{"formula": "Y2Mn2CoCuGe4", "sg": "C222", "xc": "r2SCAN", "remark": "doubtful", "electron spin polarization in an energy window around EF [%]": -2.31}
{"formula": "BiRhNb", "sg": "F-43m", "xc": "r2SCAN", "electron spin polarization in an energy window around EF [%]": 69.83, "highest zone-center phonon frequency of the computed cell [cm-1]": 186.5, "maximum spin magnetic moment on a single atom [μB]": 0.834}
{"formula": "FeMnBaP2", "sg": "I-4m2", "xc": "rev-vdW-DF2", "remark": "doubtful", "electron spin polarization in an energy window around EF [%]": 15.35}
{"formula": "Ni2VHfGe4", "sg": "P4mm", "xc": "HSE06", "electron spin polarization in an energy window around EF [%]": 14.91, "maximum spin magnetic moment on a single atom [μB]": 1.907}
{"formula": "GaCoF6", "sg": "R-3", "xc": "r2SCAN", "electron spin polarization in an energy window around EF [%]": -100, "maximum spin magnetic moment on a single atom [μB]": 3.218}
{"formula": "BiNi4Dy4Sb3", "sg": "P-43m", "xc": "PBEsol", "electron spin polarization in an energy window around EF [%]": -90.77, "maximum spin magnetic moment on a single atom [μB]": 4.807}
{"formula": "MoNbSeTe3", "sg": "P3m1", "xc": "r²SCAN+rVV10", "electron spin polarization in an energy window around EF [%]": -43.56, "maximum spin magnetic moment on a single atom [μB]": 0.575}
{"formula": "FeRu3Pt4", "sg": "I4/mmm", "xc": "PBEsol", "remark": "not the ground state", "electron spin polarization in an energy window around EF [%]": -1.03, "G_Hill [GPa]": 159.0, "isotropic Young's modulus in the Voigt–Reuss–Hill (VRH) scheme [GPa]": 403.8, "highest zone-center phonon frequency of the computed cell [cm-1]": 233.7, "Poisson's ratio (Voigt–Reuss–Hill average)": 0.270, "aggregate compressional wave velocity VP [km/s]": 5.463}
{"formula": "TaMoS3Te", "sg": "P3m1", "case": "+2% biaxial strain in the (0001) plane", "xc": "rVV10", "electron spin polarization in an energy window around EF [%]": 0.51, "maximum spin magnetic moment on a single atom [μB]": 0.245, "E(ε) − E(0) [meV per atom]": 8.695, "average in-plane stress (tensile positive) [GPa]": 3.269}
{"formula": "NiIr3", "sg": "Pm-3m", "xc": "HSE12s", "electron spin polarization in an energy window around EF [%]": -39.12, "maximum spin magnetic moment on a single atom [μB]": 1.307}
{"formula": "MgNiPtZn", "sg": "F-43m", "case": "on the lattice of MgIrPtZn", "xc": "r2SCAN", "electron spin polarization in an energy window around EF [%]": 13.42, "maximum spin magnetic moment on a single atom [μB]": 0.382}
{"formula": "ordered Co2Si0.5Ge0.5", "sg": "P4/mmm", "xc": "optB86b-vdW", "remark": "doubtful", "electron spin polarization in an energy window around EF [%]": -17.76, "maximum spin magnetic moment on a single atom [μB]": 0.188}
{"formula": "FeZn5V2", "sg": "C222", "xc": "PBEsol", "remark": "doubtful: it relaxed to a cell whose proportions differ from the given one's by over 8%", "electron spin polarization in an energy window around EF [%]": 45.02, "G_Hill [GPa]": 41.88, "isotropic Young's modulus in the Voigt–Reuss–Hill (VRH) scheme [GPa]": 113.3, "Poisson's ratio (Voigt–Reuss–Hill average)": 0.353, "aggregate compressional wave velocity VP [km/s]": 4.884, "aggregate shear-wave velocity VS [km/s]": 2.327}
{"formula": "VZnF6", "sg": "P312", "xc": "r2SCAN", "electron spin polarization in an energy window around EF [%]": 100, "maximum spin magnetic moment on a single atom [μB]": 0.875}
{"formula": "VFeSb", "sg": "P63/mmc", "case": "-1.5% uniaxial strain along [1-100]", "xc": "HSE06", "remark": "doubtful", "electron spin polarization in an energy window around EF [%]": -38.64, "maximum spin magnetic moment on a single atom [μB]": 2.405}
{"formula": "CaCo2O6", "sg": "P-31m", "case": "+1.5% uniaxial strain along [11-20]", "xc": "HSE06", "remark": "doubtful: the run may have ended in a false, metastable or unconverged electronic or spin state", "electron spin polarization in an energy window around EF [%]": -100}